phosphorus at the [1-10] tilt Σ11 (113) symmetric coincidence-site-lattice grain boundary in FCC Ir, Ir-site substitution, d = 1.7 Å from the GB plane, GB area per solute 0.86 nm² by DFT (r2SCAN) (remark: this method missed its lab check) => solute segregation energy, referenced to a substitutional site in bulk Ir (negative values favour segregation) -0.35 eV